Simulation summary

- zero-bias MIM junction of FE Hf0.5Zr0.5O2(001) (Pca2_1) with W(110) on both sides, 10 cation planes thick, ordered alloy, bcc W strained to fit the film, abrupt single-domain model, polarization counted from cubic fluorite: RPBE on r²SCAN+rVV10 geometries (remark: the same calculation in r2SCAN+rVV10 missed its lab check; includes any change in the interface's bonding) n-type Schottky barrier for P away from the electrode relative to P toward it -0.34 eV
- a-InGaZnO (In:Ga:Zn = 2:1:1), Zn atom (bonded to 4 O at 1.88 to 2.06 Å) (the higher in coupling of 2 such), defect-free, quenched sample 3: r2SCAN (remark: such values missed their lab check; a learned potential made the glass; the sign means little, as η is near 1) ⁶⁷Zn quadrupolar coupling constant C_Q 20.9 MHz, asymmetry parameter η of the electric field gradient tensor 0.92